CdZnK2O3 [No. 4] by PBE+D3(BJ) → E_f -1.32 eV/atom
Cr2Nb2CN [No. 99] by DFT-PBEsol → E_f -0.65 eV/atom
InTaS2Se2 [P21/c] by SevenNet-0 (machine-learned potential) → E_f -0.52 eV/atom
Pd3PtSi4 [No. 36] by LAK (remark: doubtful: it includes the strain energy of another functional's geometry) → E_f -0.39 eV/atom